crystal	space group	theory	electronic dielectric constant with a scissor shift to the HSE06 band gap	static dielectric constant with the band gap corrected to the HSE06 value
Cd4TeSeS2	I-42m	PBEsol, with the gap widened to HSE06's	6.2	9.9